According to r2SCAN+rVV10, CsLiNpTe3 (Cmcm) has a first-neighbor distance r(Li–Te) of 2.73 Å, a first-neighbor distance r(Np–Te) of 3.06 Å and a first-neighbor distance r(Cs–Te) of 3.81 Å.

At the r2SCAN+rVV10 level, Ba6P3Br2Cl (P-3m1) shows a first-neighbor distance r(Ba–P) of 3.17 Å, a first-neighbor distance r(Ba–Cl) of 3.37 Å and a first-neighbor distance r(Ba–Br) of 3.49 Å.

At the r2SCAN+U level, Ra2LaMoO6 (C2/m) shows a first-neighbor distance r(Mo–O) of 1.91 Å, a first-neighbor distance r(La–O) of 2.37 Å and a first-neighbor distance r(Ra–O) of 2.92 Å.

At the r2SCAN+U+rVV10 level, KIn2TiCl6 (P-1) shows a first-neighbor distance r(Ti–Cl) of 2.39 Å, a first-neighbor distance r(In–Cl) of 2.96 Å and a first-neighbor distance r(K–Cl) of 3.05 Å.

According to r²SCAN, VFe4Ga (Cmmm) has a dNN(Fe–Fe) of 2.44 Å, a first-neighbor distance r(V–Fe) of 2.53 Å and a first-neighbor distance r(Fe–Ga) of 2.55 Å.

According to r2SCAN+U, Na5LiMn2(CO3)2(PO4)2 (Pm) has a first-neighbor distance r(C–O) of 1.28 Å, a first-neighbor distance r(P–O) of 1.54 Å, a first-neighbor distance r(Li–O) of 1.97 Å, a first-neighbor distance r(Mn–O) of 2.06 Å and a first-neighbor distance r(Na–O) of 2.27 Å.

According to r²SCAN, La3BeTiS7 (P63) has a first-neighbor distance r(Be–S) of 2.08 Å, a first-neighbor distance r(Ti–S) of 2.49 Å and a first-neighbor distance r(La–S) of 2.79 Å.

At the r²SCAN level, ZnScAlS4 (Imma) shows a first-neighbor distance r(Zn–S) of 2.33 Å, a first-neighbor distance r(Al–S) of 2.44 Å and a first-neighbor distance r(Sc–S) of 2.54 Å.

At the r2SCAN+U+rVV10 level, Cs3Cu2CdBr9 (P-3m1) shows a first-neighbor distance r(Cu–Br) of 2.58 Å, a first-neighbor distance r(Cd–Br) of 2.74 Å and a first-neighbor distance r(Cs–Br) of 3.71 Å.

According to r²SCAN, ScTiNi4Al2 (P4/mmm) has a first-neighbor distance r(Ni–Al) of 2.51 Å, a first-neighbor distance r(Ti–Ni) of 2.51 Å and a first-neighbor distance r(Sc–Ni) of 2.63 Å.

At the r2SCAN+U+rVV10 level, K4CrBr6 (C2/c) shows a first-neighbor distance r(Cr–Br) of 2.59 Å and a first-neighbor distance r(K–Br) of 3.13 Å.

According to r²SCAN, CeYCu2Si2 (P-3m1) has a first-neighbor distance r(Cu–Si) of 2.39 Å, a first-neighbor distance r(Y–Cu) of 3.04 Å and a first-neighbor distance r(Ce–Si) of 3.15 Å.

According to r2SCAN+rVV10, Fr5TlCl6 (C2/m) has a first-neighbor distance r(Tl–Cl) of 3.27 Å and a first-neighbor distance r(Fr–Cl) of 3.47 Å.

At the r2SCAN+rVV10 level, Cs2NaInAt6 (Fm-3m) shows a first-neighbor distance r(In–At) of 3.00 Å, a first-neighbor distance r(Na–At) of 3.15 Å and a first-neighbor distance r(Cs–At) of 4.35 Å.

At the r²SCAN level, MgPd2Ga2 (P4/mbm) shows a first-neighbor distance r(Pd–Ga) of 2.57 Å and a first-neighbor distance r(Mg–Pd) of 2.72 Å.

At the r²SCAN level, Pt5Cu6Zn (Immm) shows a first-neighbor distance r(Pt–Cu) of 2.58 Å and a first-neighbor distance r(Pt–Zn) of 2.63 Å.